When a C atom (in C2H6Ga; bonded to 3 H and Ga; one of 2 alike) of the adsorbed product of the step O-H* + GaMe3 → O-GaMe2* + CH4 on hydroxylated (0001) surface of α-Al2O3 with a bridging OH density of 15.3 nm⁻² (coverage 0.73 per nm²) is calculated with r2SCAN ΔSCF on r2SCAN+rVV10 geometries (remark: not checked against measurements; the product may have lower forms), the C 1s binding energy shift with respect to C bound to 3 H and one Ga in gaseous trimethylgallium is -1.99 eV and the ΔE_i of the C 1s level w.r.t. C bonded to 3 H and Ga in gaseous GaMe3 is -1.08 eV.
We ran harmonic transition-state theory on optB88-vdW//rev-vdW-DF2 on the conversion of surface-bound CH3CH2OH to surface-bound CH3CHOH and one H adatom on Mo(110) with acac preadsorbed at an areal density of 2.3 nm⁻² (1.75 nm² cell, acac: acetylacetonate) (remark: the same calculation in rev-vdW-DF2 missed its lab check on clean surfaces' barriers; the layer has a lower arrangement that the search missed) and found that its log₁₀ of the forward rate constant k_f (s⁻¹) at 200 °C is 1.8, its log₁₀ of the forward rate constant k_f (s⁻¹) at 300 °C is 3.7, its log₁₀ of the forward rate constant k_f (s⁻¹) at 400 °C is 5.0 and its log10 of the backward rate constant in site⁻¹ s⁻¹ at 300 °C and unit coverages is 5.1.
We ran PBEsol on Pt diffusion in bulk Ru (remark: the same calculation in r2SCAN missed its lab check) and found that its E(substitutional Pt) − E(most stable Pt state there) is 0.00 eV and its excess energy of the Pt_Ru–V_Ru defect complex over the most favorable Pt state there is 2.83 eV.
We ran harmonic transition-state theory on RPBE//rev-vdW-DF2 on the reaction CH3CH(CH2)NCHCHNCH(CH3)CH3* → CH3CH(CH3)NCHCHNC(CH2)CH3* + H* on Al-terminated NiAl(100) and found that its log₁₀ of the forward rate constant k_f (s⁻¹) at 200 °C is 5.2, its log₁₀ of the forward rate constant k_f (s⁻¹) at 300 °C is 6.5, its log₁₀ of the forward rate constant k_f (s⁻¹) at 400 °C is 7.5 and its log10 of the backward rate constant in site⁻¹ s⁻¹ at 300 °C and unit coverages is 7.0.
When the band of the Mo-O stretch of O bonded to Mo (the higher in wavenumber of 2 such; one mode per cell) at the reacting site after the step O-H* + O-MoO2Cl* → (O)2MoO2* + HCl (earlier: MoO2Cl2 binds at O-H and loses Cl as HCl) on amorphous InGaZnO4 with 6.9 OH per nm² (1.2 nm² cell) is calculated with rev-vdW-DF2 (remark: such values missed their lab check in r2SCAN+rVV10; one small patch, and a learned potential made the glass; the product may have lower forms), the ω_harm is 975 1/cm.
When the etch step *Ta + *OH + HF(g) + H2O(g) → *Ta-F + H2O(g) + H2O(g) (HF turning OH into H2O, with H2O as the proton's relay) on amorphous Ta2O5 with 4.7 OH per nm² (at a site with one Ta that starts bonded to O at 1.88, O at 1.89, O at 1.90, O at 1.91 and O at 2.05 Å, 1.27 nm² cell) is calculated with r2SCAN+rVV10 (remark: one patch of a glass that a learned potential made; the surface is metastable, as it has a lower form), the equilibrium length of the product's new Ta-F bond is 1.86 Å.
When the step Ir(CH2CHCH2)3* + O* → Ir(CH2CHCH2)2(CH2CHCH)* + OH* on Ir(111) with a preadsorbed O coverage of 5.0 nm⁻² (1.61 nm² cell) is calculated with harmonic transition-state theory on r2SCAN+rVV10//rev-vdW-DF2 (remark: the same calculation in rev-vdW-DF2 missed its lab check on clean surfaces' barriers; the barrier may be too high, as the path starts above the reactants' lowest state; may be too fast, as any rise to the separated fragments isn't counted), the log10 of the forward rate constant in site⁻¹ s⁻¹ at 200 °C and unit coverages is -0.2, the log10 of the forward rate constant in site⁻¹ s⁻¹ at 300 °C and unit coverages is 2.1 and the log10 of the forward rate constant in site⁻¹ s⁻¹ at 400 °C and unit coverages is 3.7.
We ran PBEsol on r2SCAN geometries on interstitial Mg diffusion in VN (vanadium nitride) (P-6m2) (remark: not checked against measurements) and found that its migration energy along [001] is 1.58 eV, its barrier to long-range 3D migration is 1.71 eV and its solution energy at the highest saddle point, relative to bulk Mg is 12.02 eV.